DFT results

cubic NiAl [Pm-3m], in shear on (110) along [001], other stresses relaxed
functional: PBEsol
remark: not checked against measurements; in r2SCAN an instability sets in before the peak
engineering shear strain γ at the ideal shear strength: 24.5 %

gas-phase reaction Si(NH2)3(NMe2) → Si(NH2)2(NMe2) + NH2
functional: a collision-limit estimate on PBE0-D3(BJ)
remark: not checked against measurements
upper limit of log10 k∞ (k∞ in s⁻¹) at 200 °C: -29.9
upper limit of log10 k∞ (k∞ in s⁻¹) at 300 °C: -21.3
upper limit of log10 k∞ (k∞ in s⁻¹) at 400 °C: -15.3